When a (101)-oriented zinc silicate surface (space group I-42m) (4.0 Å slab) is calculated with HSE06, the electron affinity is 3.45 eV.